DFT results

Crystal, System, Functional, Remark, Result
low-density SiO2 glass, "one CO2 molecule, at one cell's bottleneck, centred 3.01 Å from the nearest atom of the undisturbed glass, closest contact C to O 3.00 Å", r²SCAN+rVV10, "not checked against measurements; the glass is a bond-switching model; what the saddle joins is unconfirmed; a lower path may be missing; the top is approximate, as no saddle converged", Ea for permeation (highest transition state on the easiest route through the glass vs. the free gas) -0.30 eV; migration barrier from the lowest-energy site to the highest saddle point on the most favorable path through the glass 0.18 eV; zero-point vibrational energy correction to the permeation barrier height 0.01 eV
N on O's site in amorphous InGaZnO4 of low density (4.75 g/cm³), "at an O site originally bonded to Ga at 1.82 Å, In at 2.07 Å, In at 2.17 Å", HISS, "a learned potential made the glass; not checked against measurements, and a related check on crystals missed; a single hole may be bound too weakly; one site in one model", donor ionization energy (+1/0) 2.35 eV; (0/−1) charge transition level below the CBM 0.55 eV; (+1/0) charge transition level above the VBM 1.26 eV; acceptor ionization energy (0/−1) 3.06 eV